## Pt2Ga3 (P-3m1), constrained to the Pt2Cu3 lattice
PBEsol results
resistivity times mean free path, ρλ (along c): 21.61 10⁻¹⁶ Ω m²